TiO₂/ZrO₂ superlattice (anatase structure, (001) orientation), m = 1 and n = 1 cation layers, stress σ = 0, C2; HSE06 on r2SCAN+rVV10 geometries (remark: not checked against measurements); theoretical electronic band gap 4.11 eV
Ge-doped m-ZrO₂ (space group P21/c), 3.12 cat.% Ge, with uncompensated O vacancies at 1.56% of O sites, zero stress, one Zr₃₁GeO₆₃ special quasirandom structure (SQS); HSE06 on r2SCAN+rVV10 geometries (remark: not checked against measurements); theoretical electronic band gap (counting any defect levels) 3.50 eV